Computed values

Q: What does r²SCAN give for orthorhombic S2Sc4Te in Cmcm, orthorhombic?
A: The L* (CIELAB colour) is 77, the redness (a*) is -1, the CIE 1976 b* coordinate is 11 and the metric chroma C*_ab is 11.

Q: What does r²SCAN give for monoclinic AlCuGa2 in P21/m, monoclinic?
A: The L* (CIELAB colour) is 89, the redness (a*) is 0.00, the CIE 1976 b* coordinate is -1 and the metric chroma C*_ab is 1.

Task: estimate the r2SCAN+rVV10 result for monoclinic La4S2SiTe in P2/m, monoclinic.
Answer: L* (CIELAB colour) 58, redness (a*) 3, CIE 1976 b* coordinate -2 and metric chroma C*_ab 4

Q: What does r2SCAN+U give for rhombohedral O8Pu3Y in R-3m, rhombohedral?
A: The L* (CIELAB colour) is 52, the redness (a*) is -3, the CIE 1976 b* coordinate is 3 and the metric chroma C*_ab is 5.

Task: estimate the r²SCAN result for cubic NTa3Zn3 in Fd-3m, cubic.
Answer: L* (CIELAB colour) 74, redness (a*) -1, CIE 1976 b* coordinate 1 and metric chroma C*_ab 2

Q: What does r²SCAN give for rhombohedral NiRh2Y in R-3m, rhombohedral?
A: The L* (CIELAB colour) is 84, the redness (a*) is 4, the CIE 1976 b* coordinate is 4 and the metric chroma C*_ab is 5.

Q: What does r²SCAN give for monoclinic Ag3S6SnY2 in C2/m, monoclinic?
A: The L* (CIELAB colour) is 59, the redness (a*) is -3, the CIE 1976 b* coordinate is 0.00 and the metric chroma C*_ab is 3.

Task: estimate the r²SCAN result for tetragonal CoGeLi in P4/nmm, tetragonal.
Answer: L* (CIELAB colour) 77, redness (a*) 1, CIE 1976 b* coordinate 10 and metric chroma C*_ab 10

Q: What does r²SCAN give for orthorhombic AlCuMg in Fmmm, orthorhombic?
A: The L* (CIELAB colour) is 88, the redness (a*) is 0.00, the CIE 1976 b* coordinate is 0.00 and the metric chroma C*_ab is 0.00.

Task: estimate the r²SCAN result for orthorhombic As2Si2Ti5 in Cmce, orthorhombic.
Answer: L* (CIELAB colour) 72, redness (a*) 3, CIE 1976 b* coordinate 0.00 and metric chroma C*_ab 3

Q: What does r²SCAN give for orthorhombic IrN2RhSr2 in Pmmm, orthorhombic?
A: The L* (CIELAB colour) is 71, the redness (a*) is 8, the CIE 1976 b* coordinate is 1 and the metric chroma C*_ab is 8.

Task: estimate the r²SCAN result for Sr4Cu2Au5 in P2/m.
Answer: L* (CIELAB colour) 75, redness (a*) 0.00, CIE 1976 b* coordinate 2 and metric chroma C*_ab 2

Task: estimate the r²SCAN result for cubic Ce2HRh6 in Fm-3m, cubic.
Answer: L* (CIELAB colour) 74, redness (a*) 18, CIE 1976 b* coordinate -3 and metric chroma C*_ab 18

Task: estimate the r²SCAN result for Pd2Ag5Au5 in C2/m.
Answer: L* (CIELAB colour) 83, redness (a*) 1, CIE 1976 b* coordinate 9 and metric chroma C*_ab 9

Task: estimate the r2SCAN+rVV10 result for orthorhombic SbSc5Te4 in Immm, orthorhombic.
Answer: L* (CIELAB colour) 57, redness (a*) 1, CIE 1976 b* coordinate -5 and metric chroma C*_ab 5

Q: What does r²SCAN give for YRhGe in P-62m?
A: The L* (CIELAB colour) is 72, the redness (a*) is -2, the CIE 1976 b* coordinate is 3 and the metric chroma C*_ab is 4.